Simulation summary

formula & case & theory & remark & quadrupole coupling C_Q of ¹⁷O [MHz] \\
\hline
amorphous InGaZnO4 of low density (4.75 g/cm³) & O atom (bonded to 4 Zn; 2.64 Å from the defect) at an O vacancy holding one H (charge -1; as H on metal; the missing O was bonded to 2 In and 1 Zn; nearest metals In at 2.1 Å, In at 2.1 Å, Zn at 2.2 Å, Zn at 2.7 Å and Zn at 3.6 Å) & LAK on r2SCAN geometries & such values missed their lab check; a learned potential made the glass; metals trap two of the electrons, and in HSE06 such forms are almost never as stable as charge +1 & -2.83 \\